First-principles data

## alpha-Al2O3 [R-3c], Ru on Al's site
HSE06 results
shortest Ru–O bond length, q = +2: 1.88 Å
ruthenium displacement from the lattice site in the +2 charge state: 0.06 Å
shortest Ru–O bond length, q = +1: 1.93 Å
ruthenium displacement from the lattice site in the +1 charge state: 0.06 Å
shortest Ru–O bond length, q = 0: 2.00 Å
ruthenium displacement from the lattice site in the 0 charge state: 0.04 Å

## amorphous phase of Si₄O₅N₂, one Ne atom, at one cell's lowest site, centred 2.79 Å from the nearest atom of the undisturbed glass, closest contact Ne to O 2.82 Å
r2SCAN+rVV10 results
remark: not checked against measurements; a learned potential made the glass
solution energy (relative to the free gas, negative if bound): -0.15 eV
zero-point energy correction to the solution energy: 0.01 eV

## H₃PO₄-induced Si–O bond scission in Si(CH₃)(OH)₂–OH (low-k OSG cluster model) in water, 3 further explicit waters, etchant at 1 mol/L, associative path
ωB97M-V/C-PCM//B3LYP-D4 results
remark: this method missed its lab check
G(reactant complex) − G(separated reactants) at 25 °C: 6.0 kJ/mol
activation free energy ΔG‡ from the isolated reactants to TS1 at 25 °C (H transfer with formation of the Si-O bond): 71.3 kJ/mol
ΔG for forming the first intermediate, an adduct, from the separate reactants at 25 °C: 43.6 kJ/mol
Gibbs energy ΔG of the 2nd intermediate (addition complex) relative to the infinitely separated reactants at 25 °C: 56.6 kJ/mol
Gibbs free energy of the product complex relative to the separated reactants at 25 °C: -0.3 kJ/mol

## Pb [Fm3̄m, #225], twin lamella three spacings thick on (111), both faces together
LDA on r2SCAN geometries results
remark: not checked against measurements
fault energy per unit area: 41.2 mJ/m²

## amorphous oxide with a metal composition of In:Ga:Zn = 5:1:3, O atom (bonded to 3 In and 1 Zn; 2.36 Å from the defect) at an O vacancy (charge +2; the missing O was bonded to 4 In; nearest metals In at 2.2 Å, In at 2.4 Å, In at 2.4 Å, In at 2.4 Å and Zn at 3.6 Å)
r²SCAN results
remark: such values missed their lab check; a learned potential made the glass; the sign means little, as η is near 1
NQCC C_Q for ¹⁷O: 2.89 MHz
asymmetry parameter η of the electric field gradient tensor: 0.90

## gas-phase reaction MgEt2 → MgEt + Et
ωB97M(2)//PBE0-D3(BJ) results
remark: not checked against measurements
bond dissociation energy at 298 K (as an enthalpy): 231.8 kJ/mol

## gaseous SnCl2(OCH2CF3), name: dichloro(2,2,2-trifluoroethoxo)tin
ωB97M-V//ωB97X-D3(BJ) results
remark: not checked against measurements
adiabatic EA: 4.18 eV

## amorphous CoSi2, melt-quenched
PBEsol results
remark: not fully relaxed; a learned potential made the glass
characteristic distance from Co to its nearest Co neighbour: 2.59 Å
typical Co-to-nearest-Si distance: 2.23 Å
characteristic distance from Si to its nearest Si neighbour: 2.44 Å

## Mg/Zr co-substituted wurtzite AlN with cation-site fractions of 8.33% Mg and 8.33% Zr, (0001) film at +2% biaxial strain, one quasi-random Al40Mg4Zr4N48 cell
LDA results
remark: the same calculation in r2SCAN+rVV10 missed its lab check
ε∞ (E ⊥ c): 4.94
extraordinary component of the high-frequency dielectric tensor, E ∥ c: 5.22

## F/Ge(100), coverage 4.7 F nm⁻², adsorbed on the clean p(2×2) buckled-dimer reconstruction, reaction 1/2 F2(g) → F(surface), 1.28 nm² cell
r2SCAN+rVV10 results
remark: this method missed its lab check on metals
mean energy change of the reaction on going from zero to this coverage: -3.77 eV
incremental reaction energy, averaged from 3.1 per nm² up to this coverage: -3.74 eV

## non-crystalline silicon oxycarbide containing 9 atom % C but no H (simulation cell Si₄₂C₁₀O₆₄), reaction Si-C + H2 → Si-H + H-C of one molecule with one Si-C bond, at one 1.89 Å bond picked as typical, with the attacked Si bonded to 3 O and 1 C, and the leaving C to 4 Si at angles of 107°, 114° and 117° to the bond
rev-vdW-DF2 on r2SCAN+rVV10 geometries results
remark: the same calculation in r2SCAN+rVV10 missed its lab check on reaction energies; the glass is a bond-switching model
reaction energy relative to the gas-phase molecule and the pristine glass (negative = exothermic): 1.66 eV

## AlMe2Cl adsorbed on hydroxylated bixbyite Y2O3(111), with 3.1 bridging OH per nm², coverage 0.52 per nm², intact
RPA@PBEsol//r2SCAN+rVV10 results
remark: not checked against measurements; counts from the monomer, though the vapour can be largely dimers
adsorption energy (negative if bound): -3.09 eV

## CHCHC(a) → CCHC(a) + H(a) on the Rh(111) surface with a preadsorbed nitrogen density of 4.0 atoms/nm², 1.01 nm² cell
r2SCAN+rVV10//rev-vdW-DF2 results
remark: not checked against measurements; the slab's lower magnetic state isn't used
energy of reaction with all species adsorbed separately: 0.52 eV

## 4H-SiC [P6₃mc, #186], silicon divacancy, on the hexagonal site of Si and the quasi-cubic site of Si, net spin 6 μB at charge -2 and 5 μB at charge -3, in a metastable form at charge -2 and -3
DD-r2SCAN results
remark: the same atoms are lower as another defect; the pair isn't bound at some charges; such values missed their lab check
relaxation energy in charge state -2, from the equilibrium geometry of charge state -3: 0.34 eV
Huang–Rhys factor for lattice relaxation after the charge-state change -3 → -2, evaluated in charge state -2: 5.0
accepting-mode phonon energy ħΩ for charge state -2, along the -2/-3 configuration coordinate: 60 meV
relaxation energy in charge state -3, from the equilibrium geometry of charge state -2: 0.35 eV
Huang–Rhys factor for lattice relaxation after the charge-state change -2 → -3, evaluated in charge state -3: 4.7
accepting-mode phonon energy ħΩ for charge state -3, along the -2/-3 configuration coordinate: 65 meV

## Ce-doped tetragonal HfO₂ (P42/nmc) with 12.5% of the cation sites substituted, stress-free, one quasi-random Hf28Ce4O64 cell
HSE06 on r2SCAN+rVV10 geometries results
remark: not checked against measurements; the tetragonal cell is distorted, and is tetragonal only on average
calculated energy band gap (counting any defect levels): 3.81 eV

## loss of one I atom from adsorbed AlFI₂ to the Al/Ni-terminated NiAl(110) surface, leaving AlFI* and I*
rev-vdW-DF2 results
remark: this method missed its lab check; a bond is so stretched that an adsorbate may be little more than its pieces
activation energy from the adsorbed reactant: 0.14 eV

## clean (0001) surface of ruthenium, Cl atom (bonded to 3 Ru of the surface; one of 2 alike) of the adsorbed product of the step WCl4* → WCl3* + Cl* (earlier: WCl5 dissociates at its bond to Cl), coverage 0.99 per nm²
r2SCAN ΔSCF on r2SCAN+rVV10 geometries results
remark: its lab check passed, but had no case like this; the product may have lower forms
Fermi-referenced Cl 2p3/2 XPS binding energy calibrated to a single measured peak: 198.84 eV

## amorphous oxide with a metal composition of In:Ga:Zn = 4:1:1, O atom (bonded to 3 In at 2.07 to 2.23 Å), defect-free, quenched sample 2
LAK on r2SCAN geometries results
remark: such values missed their lab check; a learned potential made the glass
NQCC C_Q for ¹⁷O: 4.56 MHz

## wurtzite InN [P63mc], interstitial Zn
HSE06 + a hydrogenic model with r2SCAN's band mass results
remark: an unsure finite-size correction; a lower state may be missing; this method missed its lab check
E(2+/+) - E_VBM: 0.66 eV
E_CBM - E(2+/+): 0.02 eV
E(+/0) - E_VBM: 0.68 eV
E_CBM - E(+/0): 0.00 eV

## amorphous In-Zn mixed oxide with a molar In-to-Zn ratio of 1:3, Zn atom (bonded to 5 O at 2.08 to 2.17 Å), defect-free, quenched sample 3
r²SCAN results
remark: such values missed their lab check; a learned potential made the glass
zinc-67 quadrupolar coupling C_Q: 20.3 MHz
asymmetry parameter η of the electric field gradient tensor: 0.35

## gaseous SiH(OEt), name: ethoxohydridosilicon
ωB97M-V//ωB97X-D3(BJ) results
remark: not checked against measurements
vertical ionization energy: 8.88 eV
adiabatic IP: 8.31 eV
vertical electron affinity EA_v: 0.08 eV
adiabatic EA: 0.26 eV
VDE of the anion: 0.37 eV

## N on O's site in amorphous Ga-Zn oxide (Ga:Zn = 1:5), at an O site originally bonded to Ga at 1.82 Å, Zn at 1.94 Å, Zn at 2.07 Å, Zn at 2.11 Å, Fermi level at the conduction band minimum, against ½N2 and ½O2
HISS results
remark: a learned potential made the glass; not checked against measurements, and a related check on crystals missed; one site in one model; includes a lasting rearrangement of the glass
defect formation energy E^f[X^q] for q = +1: 6.21 eV
defect formation energy E^f[X^q] for q = -1: 3.40 eV

## SiH2(NEt2)2 adsorbed on fluorinated wurtzite ZnO(10-10), with 11.9 F per nm², coverage 0.50 per nm², intact
r2SCAN+rVV10 results
remark: not checked against measurements; the surface is metastable, as it has a lower form; a bond of the surface opens
adsorption energy (negative if bound): -1.69 eV

## the aqueous cleavage of the Si-N bond of Si(OH)3-NH2 (a cluster model of silicon nitride) by HF2⁻, 3 further explicit waters, etchant at 1 mol/L, associative path
PBE0-D3(BJ)/SMD//B3LYP-D4 results
remark: this method missed its lab check
G(reactant complex) − G(separated reactants) at 25 °C: 1.8 kJ/mol
Gibbs free energy of the first transition state (Si-F bond formation) relative to the separated reactants at 25 °C: 31.4 kJ/mol
ΔG(INT) vs. separated reactants (adduct, 25 °C): -30.8 kJ/mol
Gibbs free energy of TS2 (Si–N bond cleavage) relative to the separated reactants at 25 °C: -16.5 kJ/mol
Gibbs free energy of the product complex relative to the separated reactants at 25 °C: -47.2 kJ/mol